Calculated properties

Crystal	System	Method	Remark	Energy of the substitutional Te above the most stable state of Te there [eV]	Energy of the pair of substitutional Te and a vacancy on Rh sites above the most stable state of Te there [eV]
tellurium interfacial diffusion at the coincidence-lattice interface of Rh(111) against Al-terminated Al2O3(0001) in its α phase	surface cell ratio 3:1, misorientation 30°, ε1 = -2.2% and ε2 = -2.2% in Al2O3	RPBE	the same calculation in r2SCAN missed its lab check; an idealized interface; the cell's two interfaces act on each other across the thin layer	0.44	0.00